Calculated properties

| Compound | Symmetry | Functional | Electron band mass [m_0] |
|---|---|---|---|
| NaCdCO3F | P-6m2 | DFT (r2SCAN) | 0.45 |